When Ir7Cr3 (Amm2) is calculated with r2SCAN, the magnetic moment per atom is 0.00 μB per atom.

We ran ensemble Monte Carlo (on r²SCAN's valleys corrected by HSE06, with an input set by hand) on alpha-SnSe (Pnma) (bands: hse06, direction: fastest, kelvin: 300, field: 100, length: 50, screening: 0.074, height: 0.02) (remark: with an input chosen by hand, with couplings borrowed from higher states) and found that its electron vd,max is 0.74 10⁷ cm/s, its field required for 90% of maximum electron velocity is 67 kV/cm, its drop in electron drift velocity from its peak to its value at twice the peak field is 15 %, its electron drift velocity under an applied field of 100 kV/cm is 0.74 10⁷ cm/s, its ensemble-averaged electron energy at a field strength of 100 kV/cm is 0.224 eV and its average electron velocity over the first 50 nm at 100 kV/cm is 0.87 10⁷ cm/s.

We ran r²SCAN+rVV10 on VHgLiO4 (P-421m) and found that its G is 23 GPa and its Young's modulus of elasticity is 61 GPa.

When Dy2TeS2 (Immm) (temperature: 300, mass of: S, mass: 79.0) is calculated with Boltzmann equation in r²SCAN, with S's mass set to 79, the orientation-averaged phonon thermal conductivity at 300 K from the Boltzmann transport equation using r²SCAN and a modified mass for one element is 3.50 W/(m·K), the phonon thermal conductivity κph in the highest-κ direction at 300 K, from the Boltzmann equation with r2SCAN and a modified mass for one element is 4.29 W/(m·K), the r2SCAN BTE phonon thermal conductivity κph in the direction of poorest heat conduction at 300 K, with one element assigned a different mass is 2.14 W/(m·K), the κL,max/κL,min at 300 K (r²SCAN, BTE, mass of one element modified) is 2.00, the κ_lat (avg., isotopically pure, 300 K, r2SCAN-BTE, mass of one element modified) is 3.53 W/(m·K) and the r²SCAN BTE mode-averaged phonon linewidth normalized by frequency at 300 K with mass substitution on one element is 3.41 %.

When Al3AgAs2Te2 (P-4m2) is calculated with DD-r²SCANH with spin-orbit coupling, the minimum direct energy gap less the fundamental gap with the dielectric-dependent hybrid DD-r²SCANH is 0.04 eV.

When Er5P4S (I4/m) is calculated with r2SCAN, the G is 71 GPa and the Young's modulus of elasticity is 172 GPa.

We ran HSE06+D3 on LiGaW2O8 (P2/c) and found that its atomic volume is 10.4 Å³/atom.

We ran Boltzmann equation in r²SCAN+rVV10 on ScInTe2 (R-3m) and found that its Wigner coherence term as a fraction of the total lattice thermal conductivity at 300 K (r2SCAN, Boltzmann transport) is 6.26 % and its average frequency-normalised phonon linewidth at 300 K (Boltzmann transport, r2SCAN) is 3.60 %.

When CoLi4TeO6 (C2) is calculated with r²SCAN+U, quasi-harmonic to first order, the orientation-averaged CLTE at 300 K calculated with r²SCAN+U is 17.8 ×10⁻⁶ K⁻¹, the mode-averaged Gruneisen parameter ⟨γ⟩ at T = 300 K calculated with r²SCAN+U is 1.42 and the αK_T at 300 K from r²SCAN+U is 4.77 MPa/K.

When CsEr2Cu3Se5 (Cmcm) is calculated with HSEsol (remark: 4f levels left out), the computed Eg^dir is 2.20 eV and the bandgap calculated with spin–orbit coupling (SOC) is 1.97 eV.

When K3TbP2O8 (P21/m) is calculated with r2SCAN, the formation energy is -2.84 eV atom⁻¹.

We ran r2SCAN on ZnAlAsS (Pmm2) and found that its atomic volume is 21.2 Å³/atom.

We ran r²SCAN's bands fitted to HSE06's (with spin-orbit coupling) on InMgCuTe3 (Cm) and found that its electronic band gap used (HSE06 hybrid functional, spin-orbit effects included) is 1.19 eV.

We ran r²SCAN+U on Cr2GeO6 (P42/mnm) and found that its G is 124 GPa and its Young's modulus of elasticity is 320 GPa.

When ZrMnLa2O6 (P21/c) is calculated with r²SCAN+U, the G is 63 GPa and the Young's modulus of elasticity is 165 GPa.

We ran linear response in r²SCAN on β-brass (ZnCu) (Pm-3m) and found that its λep is 0.30.